## zirconium(IV) carbide (Fm-3m, cubic), Zn diffusion via vacancies, substituting for Zr, as a complex with a vacant Zr site
PBEsol on r²SCAN geometries results
remark: the same calculation in r2SCAN missed its lab check; a lower path may be missing
Q at fixed vacancy concentration: 1.27 eV

## tantalum heminitride (P-31m, trigonal), Ca diffusion via vacancies, substituting for Ta, as a complex with a vacant Ta site
RPBE on r²SCAN geometries results
remark: the same calculation in r2SCAN missed its lab check
Q at fixed vacancy concentration: 3.46 eV